First-principles data

Within transition-state theory on rev-vdW-DF2//r2SCAN+rVV10, the reaction Si-H* + Ge2H6 → Si-GeH2(GeH3)* + H2 on H-terminated Si(110) (one H per top-layer Si atom) (at a gas pressure of 10 Pa, in a 1.25 nm² simulation cell) (remark: this method missed its lab check on sticking probabilities; a lower path may exist; with estimated vibrations) is found to have a log10 of the net turnover frequency in s⁻¹ at 150 °C, neglecting competing reactions of -24.8, a log10 of the net turnover frequency in s⁻¹ at 250 °C, neglecting competing reactions of -19.8, a log10 of the net turnover frequency in s⁻¹ at 350 °C, neglecting competing reactions of -16.4 and a log10 of the net turnover frequency in s⁻¹ at 450 °C, neglecting competing reactions of -13.9.

Within RPBE//r2SCAN+rVV10, the reaction O-H* + CoCp(CO)2 → O-Co(CO)2* + CpH (CoCp(CO)2 = dicarbonyl(cyclopentadienyl)cobalt) on O-terminated TiN(111) with 1 ML O on the sites of the next N layer and H on 1/3 of the O atoms (0.93 nm² of surface per supercell) (remark: not checked against measurements; a structure isn't fully relaxed) is found to have an energy change of reaction from isolated reactants to adsorbed products of 1.29 eV and a gaseous product desorption energy of -0.08 eV.

The reaction C4H10N* + H2 → BuNH2 + H* at a full inhibitor layer of butylamine (bound by BuNH2 → C4H10N* + ½ H2; 5.9 per nm²) on bare Mo(110) (1.54 nm² cell, gas at 10 Pa) was studied in transition-state theory on r2SCAN+rVV10 (remark: this method missed its lab check on layers' densities and losses), where its k$_B$ T² d ln k$_{des}$/dT for the gaseous product at 250 °C equals 1.07 eV, its log10 of the product desorption prefactor in s⁻¹ (250 °C) equals 18.0 and its common logarithm of k$_{des}$ in s⁻¹ for the volatile product at 250 °C equals 7.7.

The reaction C5H13O3Si* + H2 → C5H14O3Si + H* at a full inhibitor layer of trimethoxy(propyl)silane (bound by Si(nPr)(OMe)3 + H* → SiC5H13O2* + CH4O; 2.0 per nm²) on amorphous WO3 with 4.1 OH per nm² (a model of tungsten's native oxide) (1.46 nm² cell, gas at 10 Pa) was studied in transition-state theory on rev-vdW-DF2//r2SCAN+rVV10 (remark: r2SCAN+rVV10 missed its lab check on layers' densities and losses; one patch of a glass that a learned potential made; the adsorbed and transition states count from slightly different forms of the surface; the reference surface relaxed to a lower form), where its Arrhenius activation energy of the surface reaction starting from the adsorbed state at 250 °C equals 2.02 eV and its log10 of the rate constant from the adsorbed state in s⁻¹ at 250 °C equals -9.4.

The reaction O-H* + MoCl5 → O-MoCl4* + HCl at a full inhibitor layer of benzoic acid (bound by PhCOOH + OH* → C7H5O2* + H2O; 4.5 per nm²) on a-Al$_2$O$_3$ with a surface OH coverage of 7.2 per nm² (at a gas pressure of 10 Pa, in a 1.11 nm² simulation cell) was studied in transition-state theory on HSE06-D3(BJ)//r2SCAN+rVV10 (remark: not checked against measurements; from a constrained structure, not a true saddle; its electronic state is in doubt; one patch of a glass that a learned potential made; the final products' energy is unknown; the slab has a lower form; with estimated vibrations), where its log10 of the net turnover frequency in s⁻¹ at 250 °C, neglecting competing reactions equals -43.0, its log10 of the net turnover frequency in s⁻¹ at 400 °C, neglecting competing reactions equals -34.0 and its log10 of the net turnover frequency in s⁻¹ at 550 °C, neglecting competing reactions equals -28.2.

The reaction Ru(tmm)(CO)3 → Ru(tmm)(CO)2* + CO* (Ru(tmm)(CO)3 = tricarbonyl(trimethylenemethane)ruthenium) at a full inhibitor layer of butanethiol (bound by BuSH → C4H9S* + ½ H2; 5.9 per nm²), less one molecule per cell, on bare Cu(100) (1.01 nm² cell) was studied in r2SCAN+rVV10 (remark: not checked against measurements; a product has no bond to the surface, and might desorb; the reference layer relaxed to a lower form), where its energy change of reaction from isolated reactants to adsorbed products equals 1.37 eV.

The reaction Ru(tmm)(CO)3 → C7H5O3Ru* + H* (by C-H scission; Ru(tmm)(CO)3 = tricarbonyl(trimethylenemethane)ruthenium) at a full inhibitor layer of butyl(dimethylamino)dimethylsilane (bound by SiMe2(nBu)(NMe2) → SiC8H20N* + ½ H2; 1.9 per nm²) on bare Ru(0001) (1.57 nm² cell) was studied in rev-vdW-DF2//r2SCAN+rVV10 (remark: not checked against measurements; a higher saddle may lie on the way; the inhibitors move aside, over an unknown barrier; the top may be a constrained point on the way into the layer), where its E$_{TS}$ − E(separated reactants) equals 0.08 eV and its shift of the transition-state energy by the inhibitor, inhibited less uninhibited surface, each at its best site equals 3.12 eV.

The reaction Mo(CO)6 → Mo(CO)5* + CO on hydroxylated monoclinic HfO2(-111), with 2.3 terminal OH and 2.3 bridging OH per nm² (1.31 nm² cell, gas at 10 Pa) was studied in transition-state theory on r2SCAN+rVV10 (remark: this method missed its lab check on sticking probabilities; with estimated vibrations), where its Arrhenius activation energy of the surface reaction starting from the adsorbed state at 250 °C equals 1.26 eV, its log10 of the first-order pre-exponential factor for reaction of the adsorbed species in s⁻¹ at 250 °C equals 13.3, its log10 of the rate constant from the adsorbed state in s⁻¹ at 250 °C equals 1.1, its log10 of the rate constant of the reverse reaction in s⁻¹ at 250 °C equals 2.5 and its log10 of the reactive sticking probability at 250 °C equals -8.5.